r²SCAN run on V4CrRu intermetallic (Cmmm) finished: net magnetization = 0.00 μ_B/atom
r²SCAN run on Ca2ZrSi4O12 (P2_1/m) finished: calculated Eg = 5.62 eV
a hydrogen-like model (on r2SCAN's band mass) run on CdIn2GeN4 (I-42m), Sb_Ge (remark: a hydrogen-like estimate) finished: HSE06 trap depth of the deepest defect level, relative to the nearest band edge = 0.01 eV, Sb donor level below the conduction band minimum (HSE06) = 0.01 eV
HSE06+D3 run on K3BiO3 (potassium bismuth oxide) (I-43m) finished: V/N = 20.6 Å³ per atom
r²SCAN run on Fe4Co5 intermetallic (I4/mmm) finished: net magnetization = 2.32 μ_B/atom
r²SCAN run on ZrAuGa intermetallic (P-6m2) finished: E_form = -0.68 eV atom⁻¹
GGA-PBEsol run on LaSn2 intermetallic (Cmmm), compare: mixture finished: PBEsol equilibrium volume = 27.89 Å³ per atom, PBEsol formation energy = -0.717 eV atom⁻¹
HSE run on Ba8SnW16O51(TeO3)7 (Cm) finished: calculated Eg = 3.96 eV
r²SCAN run on Sr7CaRu8F48 (strontium calcium ruthenium fluoride) (P-1) finished: V/N = 12.7 Å³ per atom
r2SCAN+rVV10 run on Ga5SnSb3Te (P1), (03-1) face finished: surface formation energy = 0.67 J/m²
r²SCAN run on Fe5SiB2 (I4/mcm), (001) surface finished: H2 adsorption energy ΔE_ads in the molecular state from r2SCAN = -0.29 eV
r2SCANh run on CaZn7Ga16Ge8N32 (I-42m) finished: V/N = 11.4 Å³ per atom
r²SCAN run on HfZr4N5 (hafnium zirconium nitride) (R-3m) finished: E_form = -1.94 eV atom⁻¹
r2SCAN+rVV10 run on Sc2GeSe (I4_1/amd), (100) face finished: E_vac − EF = 4.11 eV
GGA-PBEsol run on Ti3SbH (Pm-3m), (111) face finished: E_vac − EF = 4.22 eV
HSE run on ZnZr4N3 (zinc zirconium nitride) (P6_3/mmc) finished: calculated Eg = 0.00 eV
the study of doping limits (r2SCAN, against HSE06's band edges) run on chalcopyrite AgInS2 (I-42d) finished: p-type doping limit above the VBM = 0.08 eV, n-type dopability limit below the conduction-band minimum (CBM) = -0.19 eV
r²SCAN run on Ba3Nd4O9 (barium neodymium oxide) (Cc), (11-1) face finished: surface formation energy = 0.85 J/m²
r2SCAN+rVV10 run on TaNiTe2 (tantalum nickel telluride) (Pmna) finished: net magnetization = 0.00 μ_B/atom
r²SCAN run on Y2PbO (yttrium lead oxide) (I-42d) finished: V/N = 23.9 Å³ per atom
r²SCAN run on Ta2Nb5Co6 intermetallic (R-3m), dilute Li impurity finished: ΔH_sol(Li) = 0.93 eV, dissolution energy of lithium at saturation = 0.93 eV, volume change per Li solute atom = -4.6 Å3
r2SCAN+rVV10, without spin-orbit coupling, over all directions run on calcite-type indium orthoborate finished: average electron effective mass = 0.45 m₀
r²SCAN run on orthorhombic gadolinium orthoaluminate, (001) face finished: surface formation energy = 1.75 J/m²
r²SCAN run on RuIn32As7P24 (P1), (011) face finished: surface formation energy = 0.66 J/m²